Calculated properties

* ZrTa2Ge2Si4 (space group C222, orthorhombic): DFT (PBEsol) lowest zone-center optical phonon frequency (negative if imaginary) 91.73 1/cm, λ 0.241, electron mean free path at room temperature 16.40 nm
* HfSSe (space group P2_1/m, monoclinic): r2SCAN+rVV10 lowest zone-center optical phonon frequency (negative if imaginary) 59.17 1/cm
* Sr2P2O7 (space group C2/m, monoclinic), under +2.25% shear between [001] and [010]: r2SCAN+D4 lowest zone-center optical phonon frequency (negative if imaginary) 43.14 1/cm, ⟨ε∞⟩ 2.576, long-wavelength refractive index n∞ averaged over polarisation directions 1.605
* ordered Ga0.4Al0.6Sb (space group I-4m2, tetragonal): DFT (PBEsol) lowest zone-center optical phonon frequency (negative if imaginary) 44.17 1/cm, isotropic average of the lattice thermal conductivity tensor at room temperature 29.13 W/mK, lattice contribution to the thermal conductivity normal to the c axis at room temperature 32.44 W/mK, direction-averaged lattice contribution to the thermal conductivity at room temperature with every element isotopically pure 29.66 W/mK
* AgHI2 (space group I4/mcm): SevenNet-0 (machine-learned potential) lowest zone-center optical phonon frequency (negative if imaginary) -1460 1/cm
* Cr3Si-type V3As: MACE-MPA-0 (machine-learned potential) lowest zone-center optical phonon frequency (negative if imaginary) 80.81 1/cm
* GeS2 (space group I-42d), +2.4% uniaxial strain along [110]: DFT (r2SCAN) lowest zone-center optical phonon frequency (negative if imaginary) 97.97 1/cm
* InMnGaF6 (space group P312, trigonal): hybrid DFT (HSE06) lowest zone-center optical phonon frequency (negative if imaginary) 47.82 1/cm
* TiV2C2 (space group R-3m): SevenNet-l3i5 (machine-learned potential) lowest zone-center optical phonon frequency (negative if imaginary) 154.1 1/cm
* K2ThBr6 (space group P-31m, trigonal): HSE06+D3(BJ) lowest zone-center optical phonon frequency (negative if imaginary) -28.68 1/cm
* Bi-I: DFT (LDA) lowest zone-center optical phonon frequency (negative if imaginary) 62.81 1/cm
* CsNaOsO4 (space group I-4, tetragonal), biaxially strained by -1.5% in the (100) plane: DFT (PBEsol) lowest zone-center optical phonon frequency (negative if imaginary) 71.22 1/cm, ⟨ε∞⟩ 2.666, long-wavelength refractive index n∞ averaged over polarisation directions 1.633
* AuBGeO4 (space group I-4): DFT (PBEsol) lowest zone-center optical phonon frequency (negative if imaginary) 34.18 1/cm
* HgInAlTe4 (space group I-4, tetragonal): HISS+SOC lowest zone-center optical phonon frequency (negative if imaginary) 44.43 1/cm
* Al4As3Sb (space group Pmm2): GFN1-xTB (tight binding) lowest zone-center optical phonon frequency (negative if imaginary) -29.15 1/cm
* rhombohedral Sb (space group R-3m): DFT (PBEsol) lowest zone-center optical phonon frequency (negative if imaginary) 92.50 1/cm